Within r2SCAN+rVV10, Pd$_3$Se$_2$ (R32) is found to have a volume of 18.6 Å³/atom. Cobalt on the silicon site ($\mathrm{Co_{Si}}$) in CdIn$_2$SiAs$_4$ (I$\bar{4}$2m) was studied in the study of a defect (r2SCAN+rVV10, against HSE06's band edges), where its defect's formation energy in mid-gap, under the growth that favours it equals 2.15 eV. Within RPA on RPBE's orbitals, for r2SCAN's lowest face, ceria (CeO2) (Fm-3m) is found to have a surface energy by the RPA of 0.94 J/m². Within HSE06, ordered Mg$_{0.5}$Hg$_{0.5}$O (R$\bar{3}$m) is found to have a calculated band gap of 3.30 eV.